According to DFT-r2SCAN, a free-standing 0.68 nm thick (11-20) film of hexagonal ruthenium (P6₃/mmc) (5 layers of atoms, upper face decorated with ordered chlorine adatoms (5 nm⁻²), J ∥ [11̄00], T = 300 K) (remark: not checked against measurements; magnetic here, unlike the bulk, perhaps spuriously; functionals differ widely on its moments) has a ballistic conductance per width of 5.38 G₀/nm, a ballistic conductance per cross-sectional area of 0.616 ×10¹⁵ S/m², a ratio to the bulk's ballistic conductance per area of 0.438, a ratio to the bulk's conductivity (at the same constant relaxation time) of 0.134, a share of the ballistic conductance in the majority spin channel of 53 % and a ratio to the clean film's ballistic conductance (along the same crystal direction) of 0.887. According to RPBE on rescaled r2SCAN geometries, a free-standing 1.11 nm thick (001) film of NiSi (Pnma) (16 atomic layers, both faces Si-terminated and cut 0.59 Å above the next Ni layer, with 5.9 N atoms/nm² adsorbed in an ordered layer on the top face, 300 K, current along [010]) (remark: not checked against measurements) has a ballistic conductance per width of 8.63 G₀/nm, a ballistic conductance per cross-sectional area of 0.590 ×10¹⁵ S/m², a ratio to the bulk's ballistic conductance per area of 1.05, a ratio to the bulk's conductivity (at the same constant relaxation time) of 0.744 and a ratio to the clean film's ballistic conductance (along the same crystal direction) of 1.13. At the PBEsol + non-self-consistent spin-orbit coupling on rescaled r2SCAN geometries level, a free-standing 4.91 nm thick (110) film of cubic molybdenum (Im3̄m) (22-monolayer film, J ∥ [11̄1̄], 300 K) (remark: not checked against measurements) shows a ballistic conductance per width of 80.4 G₀/nm, a ballistic conductance per cross-sectional area of 1.28 ×10¹⁵ S/m², a ratio to the bulk's ballistic conductance per area of 1.00 and a ratio to the bulk's conductivity (at the same constant relaxation time) of 0.900. At the PBEsol on rescaled r2SCAN geometries level, a free-standing 2.95 nm thick (001) film of tetragonal niobium arsenide (I4₁md) (thickness: 20 atomic layers, termination: asymmetric (Nb on top), top-side adsorbate: ordered F at 8.3 atoms/nm², temperature: 300 K, transport axis: in-plane <100> with the higher conductance) (remark: not checked against measurements) shows a ballistic conductance per width of 9.32 G₀/nm, a ballistic conductance per cross-sectional area of 0.247 ×10¹⁵ S/m², a ratio to the bulk's ballistic conductance per area of 4.55, a ratio to the bulk's conductivity (at the same constant relaxation time) of 3.50 and a ratio to the clean film's ballistic conductance (along the same crystal direction) of 1.03. According to PBEsol on rescaled r2SCAN geometries, a free-standing 2.39 nm thick (110) film of cubic ScAl (Pm3̄m) (10-monolayer film, J ∥ [001], 300 K) (remark: not checked against measurements) has a ballistic conductance per width (Fermi level shifted by -0.2 eV) of 11.7 G₀/nm, a ballistic conductance per width (Fermi level shifted by -0.1 eV) of 11.0 G₀/nm, a ballistic conductance per width (Fermi level shifted by +0.1 eV) of 12.2 G₀/nm and a ballistic conductance per width (Fermi level shifted by +0.2 eV) of 12.5 G₀/nm. At the PBEsol + non-self-consistent spin-orbit coupling level, a free-standing 0.68 nm thick (111) film of cubic platinum (Fm3̄m) (3 layers of atoms, upper face decorated with ordered hydrogen adatoms (7.5 nm⁻²), J ∥ [12̄1], T = 300 K) (remark: not checked against measurements) shows a ballistic conductance per width of 12.2 G₀/nm, a ballistic conductance per cross-sectional area of 1.39 ×10¹⁵ S/m², a ratio to the bulk's ballistic conductance per area of 0.783, a ratio to the bulk's conductivity (at the same constant relaxation time) of 0.680 and a ratio to the clean film's ballistic conductance (along the same crystal direction) of 0.892. At the RPBE on rescaled r2SCAN geometries level, a free-standing 1.17 nm thick (10-10) film of trigonal Pd₂Al₃ (P3̄m1) (10-atomic-layer slab, Al termination on both surfaces, 300 K, current ∥ [0001]) (remark: not checked against measurements) shows a ballistic conductance per width of 5.37 G₀/nm, a ballistic conductance per cross-sectional area of 0.351 ×10¹⁵ S/m², a ratio to the bulk's ballistic conductance per area of 0.770 and a ratio to the bulk's conductivity (at the same constant relaxation time) of 0.612. At the PBEsol on rescaled r2SCAN geometries level, a free-standing 0.65 nm thick (111) film of cubic Al₂Sc (Fd3̄m) (atomic layers: 5, termination: Al on Sc (both faces), unrelaxed first interlayer spacing: 1.64 Å, temperature: 300 K, current direction: [12̄1]) (remark: not checked against measurements; very sensitive to the Fermi level) shows a ballistic conductance per width (Fermi level shifted by -0.2 eV) of 5.31 G₀/nm, a ballistic conductance per width (Fermi level shifted by -0.1 eV) of 5.90 G₀/nm, a ballistic conductance per width (Fermi level shifted by +0.1 eV) of 2.71 G₀/nm and a ballistic conductance per width (Fermi level shifted by +0.2 eV) of 2.64 G₀/nm.